Formula	Space group	System	Method	Remark	ΔE_sub [eV]
D0c Pt3Al	-	Cu_Al, 1 in every 8 substituted	r²SCAN	-	2.80
BeHg3S4	I-42m	Bi_Hg (site 1 of 2), 1 in every 24 substituted	HSE06	doubtful: it includes the strain energy of another functional's geometry	1.46